rev-vdW-DF2 run on cubic rubidium perchlorate finished: calculated band-gap energy = 5.07 eV
HSE06 hybrid DFT run on tetragonal In2RbBr6 (P-4) finished: calculated band-gap energy = 3.35 eV